Computed values

At the HSE06 level, the (001) facet of NbScB3 [Cmcm] (7.8 Å thick film) shows an E_vac − E_F of 3.8 eV.

According to r2SCAN, Sc5GeS4 [I4/m] has a N(E) within ~0.2 eV of E_F of 0.437 states/eV per atom.

According to HSE06, a substitutional Fe impurity at the Ga site in β-gallium(II) sulfide [P63/mmc] (substitution level 1/16) has a calculated ε(lowest unoccupied) − ε(highest occupied) of 0.933 eV, a total spin moment m_s of the cell of 5 μB and a maximum local spin moment of 3.738 μB.

According to r2SCAN+D3(BJ), a neutral Nb interstitial in Nb2MoSe6 [P-1] (36-atom cell) has a N(E) within ~0.4 eV of E_F of 0.333 states/eV per atom.